At the ωB97M-V//r²SCAN+rVV10 level, the reaction [C8H18O3P]* + Mo(CO)6 → [C8H18O3P]Mo(CO)5* + CO at a full inhibitor layer of octylphosphonic acid (bound by OctPO3H2 + OH* → PC8H18O3* + H2O; 4.1 per nm²), less one molecule per cell, on amorphous SiO₂ surface bearing 4.1 OH groups per nm² (1.45 nm² supercell) (remark: not checked against measurements; one patch of a glass that a learned potential made; the reference layer relaxed to a lower form; the slab has a lower form) shows an E(adsorbed products) − E(separated reactants) of 1.10 eV.
At the transition-state theory on rev-vdW-DF2//r²SCAN+rVV10 level, the reaction [C4H7O2]* + Ru(tmm)(CO)3 → [C4H7O2]Ru(tmm)(CO)2* + CO (Ru(tmm)(CO)3 = tricarbonyl(trimethylenemethane)ruthenium) at a full inhibitor layer of butanoic acid (bound by nPrCOOH → C4H7O2* + ½ H2; 6.3 per nm²), less one molecule per cell, on bare Ru(0001) slab (lateral cell area 1.57 nm², under 10 Pa of gas) (remark: not checked against measurements; from a constrained structure, not a true saddle; the final products' energy is unknown; with estimated vibrations) shows a log10 of the net rate per site in s⁻¹ at 150 °C, for this reaction in the absence of competing ones of -62.3, a log10 of the net rate per site in s⁻¹ at 250 °C, for this reaction in the absence of competing ones of -50.6 and a log10 of the net rate per site in s⁻¹ at 350 °C, for this reaction in the absence of competing ones of -42.7.
According to r²SCAN+rVV10, the reaction O-[C3H9Si]* + HfCl4 → O-HfCl3* + [C3H9Si]Cl at a full inhibitor layer of (dimethylamino)trimethylsilane (bound by SiMe3(NMe2) + H* → SiC3H9* + C2H7N; 3.1 per nm²) on hydroxylated m-HfO₂(-111) (2.3 terminal OH/nm², 2.3 bridging OH/nm²) (1.31 nm² supercell) has a reacting Si-Cl distance at the transition state of 3.45 Å, a reacting Hf-O distance at the transition state of 3.35 Å, a reacting Si-O distance at the transition state of 1.71 Å and a reacting Hf-Cl distance at the transition state of 2.32 Å.
At the r²SCAN+rVV10 level, the reaction Ru(EtCp)(NC4H4) → Ru(EtCp)* + NC4H4* (Ru(EtCp)(NC4H4) = (ethylcyclopentadienyl)(pyrrolyl)ruthenium) on clean TiN(100) (1.16 nm² supercell) (remark: this method missed its lab check on barriers; a higher saddle may lie on the way; a lower, reacted state exists; an approximate top, which may be no true saddle) shows a reaction barrier from the adsorbed state of 1.11 eV.
According to transition-state theory on rev-vdW-DF2//r²SCAN+rVV10, the reaction [C2H3O2]* + HfI4 → I* + [C2H3O2]HfI3* at a full inhibitor layer of acetic acid (bound by AcOH → C2H3O2* + ½ H2; 6.7 per nm²), less one molecule per cell, on bare Cu(111) slab (lateral cell area 1.48 nm², under 10 Pa of gas) (remark: not checked against measurements; from a constrained structure, not a true saddle; the top may be a constrained point on the way into the layer; with estimated vibrations) has a log10(k/s⁻¹) from the adsorbed state at 250 °C of 5.2.
According to transition-state theory on optB88-vdW//r²SCAN+rVV10, HfI4 adsorbed on a full inhibitor layer of aniline (bound by aniline → C6H6N* + ½ H2; 2.7 per nm²), less one molecule per cell, on bare W(110) slab (1.48 nm² supercell) (remark: not checked against measurements; with estimated vibrations) has an E_a(molecular desorption, 250 °C) in the Arrhenius rate law of 2.18 eV, a log10 of the rate coefficient for molecular desorption in s⁻¹ at 150 °C of -7.2, a log10 of the rate coefficient for molecular desorption in s⁻¹ at 250 °C of -2.2 and a log10 of the rate coefficient for molecular desorption in s⁻¹ at 350 °C of 1.1.